According to r²SCAN, interstitial F in monoclinic HfO2 (space group P21/c) (remark: the guest may have taken a host atom's site) has a Bader charge of the F atom in charge state +1 of -0.80 e.
According to r²SCAN, F substituting for O in corundum-type Ga₂O₃ has a Bader charge of the F atom in charge state +1 of -0.81 e.
At the r2SCAN+rVV10 level, F substituting for N in h-BN (space group P6₃/mmc, no. 194) shows a Bader charge of the F atom in charge state +2 of -0.87 e, a Bader charge of the F atom in charge state 0 of -0.89 e and a Bader charge of the F atom in charge state -1 of -0.90 e.
At the LAK level, TiN(001)/m-HfO₂(010)/TiN(001) stack with an interstitial F (2.3 Å into the electrode, measured from interface 1, 9.4×10¹³/cm²) (remark: one site in one model; the defect moves or rebonds away from this site) shows a Bader charge on F of -0.87 e.
At the r2SCAN+rVV10 level, F at an interstitial site in alpha-As₂Se₃ shows a Bader charge of the F atom in charge state +1 of -0.70 e and a Bader charge of the F atom in charge state -1 of -0.74 e.
At the r²SCAN level, F at an interstitial site in orthorhombic Si₂CN₄ (space group Aea2, no. 41) (remark: the guest may have taken a host atom's site) shows a Bader charge of the F atom in charge state 0 of -0.88 e.
According to r²SCAN, interstitial F in ferroelectric LiTaO3 (space group R3c) (remark: the guest may have taken a host atom's site) has a Bader charge of the F atom in charge state +3 of -0.81 e, a Bader charge of the F atom in charge state +2 of -0.82 e and a Bader charge of the F atom in charge state +1 of -0.81 e.
At the r2SCAN+rVV10 level, F at an interstitial site in alpha-MoTe₂ shows a Bader charge of the F atom in charge state +1 of -0.73 e and a Bader charge of the F atom in charge state -1 of -0.81 e.
According to r²SCAN, interstitial F in rutile GeO2 (space group P42/mnm) (remark: the guest may have taken a host atom's site; this charge state isn't settled) has a Bader charge of the F atom in charge state +2 of -0.76 e.
According to r²SCAN, F on O's site in bixbyite In2O3 (space group Ia-3) has a Bader charge of the F atom in charge state +1 of -0.81 e.
At the LAK level, F_i in an Ru(0001)/a-HfO₂/Ru(0001) stack (2.7 Å into the electrode, measured from interface 1, 10.5×10¹³/cm²) (remark: one site in one model) shows a Bader charge on F of -0.76 e.